[r²SCAN+rVV10] Ca3AlAs3 (Pnma): bulk modulus K = 52 GPa
[r²SCAN] NiPdGe (P4/nmm), (001) surface (remark: on (001), C next to Pd, O to Ge and Pd): r2SCAN activation energy for dissociation of adsorbed CO2 = 1.83 eV, CO2 dissociation barrier starting from the gas-phase molecule at the r2SCAN level = 1.67 eV, CO2 dissociated-state energy with the fragments next to each other (r2SCAN meta-GGA) = 1.32 eV, ETS for CO2 dissociation in r2SCAN = 1.67 eV
[r²SCAN+rVV10] KFeP (P4/nmm): E_form = -0.43 eV per atom
[r²SCAN] Pt2Se (Pnma): atomic volume = 18.4 A^3/atom
[vdW-DF-cx] trigonal FeGa2S4: density ρ = 4.16 g/cc, energy relative to competing phases = 68 meV atom⁻¹
[RPBE] Cu4Hg8Ga3RhS16 (I-4), compare: elements: RPBE equilibrium volume = 23.58 A^3/atom, ΔEf (RPBE) = -0.185 eV per atom, largest atomic magnetic moment calculated with the RPBE functional = 0.00 μ_B
[GGA-PBEsol] Ti4Co4Ge7 (I4/mmm): atomic volume = 13.5 A^3/atom
[r²SCAN] Ti5VC4 (C2/m), Be_i: interstitial beryllium binding energy = -1.44 eV, volume change on inserting one Be atom = 8.6 Å³, net cell magnetic moment change ΔM for one added Be atom = 0.00 μ_B
[r²SCAN] Fe3Al3Si2 (P-1), (001) surface plane: specific surface energy = 1.68 J m-2
[r²SCAN] Mo2P3 (C2/m): magnetic moment = 0.00 μ_B/atom
[HSE] BiTaO4 (Pnna): HSE06 minimum same-k energy spacing from the lowest conduction band to the next near the conduction band minimum (up to 5 eV) = 0.15 eV
[r²SCAN] CaMgGe (Pnma): calculated direct band gap = 0.28 eV
[r²SCAN+D4] TiGeTe4 (Cmc21): E_form = -0.43 eV per atom
[HSE] LaRhS3 (Pnma): calculated direct band gap = 1.27 eV, calculated Eg^SOC = 1.27 eV
[r²SCAN] Ca3Ni3Ga8 (Immm), (011) surface plane, non-spin-polarized: specific surface energy = 1.11 J m-2
[r²SCAN+rVV10] ordered Zr0.75Ti0.25O2 (I-42m): E_form = -3.68 eV per atom
[r²SCAN] ordered In0.5Al0.5N (P21): E_form = -0.85 eV per atom
[r²SCAN+rVV10] Y5InTe4 (Immm), (010) surface plane: specific surface energy = 0.64 J m-2
[r²SCAN+rVV10] Ti3Sn7O20 (Cmmm): density ρ = 6.22 g/cc, energy relative to competing phases = 28 meV atom⁻¹, E_coh = 5.55 eV per atom
[r²SCAN] MnNi3Ga (C2/m): density ρ = 8.59 g/cc, energy relative to competing phases = 24 meV atom⁻¹, E_coh = 4.31 eV per atom, total density of states (TDOS) at EF = 0.54 per eV per atom
[HSE06 with spin-orbit coupling where it matters, at 300 K] PbGaO(BO3) (Pnma): n-type DOS effective mass md* at the HSE06 level = 3.00 m_e
[r²SCAN+rVV10] Cd2GeSe4 (I-4): density ρ = 5.51 g/cc, energy relative to competing phases = -4 meV atom⁻¹, E_coh = 3.06 eV per atom
[r²SCAN+U] LiMnO2 (Pmmn): density ρ = 4.23 g/cc, energy relative to competing phases = 10 meV atom⁻¹ [experimental value: density = 4.2 g/cm³ (orthorhombic)]
[optB86b-vdW] BaCu (P63/mmc): atomic volume = 34.2 A^3/atom